{"formula": "3C-SiC:V (F-43m, [V] = 1.5×10²¹ cm⁻³, 3.12% of Si sites)", "case": "neutral impurities periodically arranged on sites of -42m symmetry, undoped crystal's r2SCAN cell dimensions, no spin-orbit interaction", "xc": "HSE06 on r²SCAN geometries", "remark": "not checked against measurements; another form is close in energy, and other methods may prefer it", "band center of the lowest minority-spin V d-derived CB state above the valence-band maximum [eV]": 3.15, "minimum energy of the lowest spin-minority V d level in the CB, measured from the valence band maximum [eV]": 3.13, "top of the lowest minority-spin V d level in the conduction band above the valence band edge [eV]": 3.16, "percent occupancy of the lowest minority-spin V d resonant level in the conduction band [%]": 0.0, "V character of the lowest minority spin V d-derived conduction-band level [%]": 29}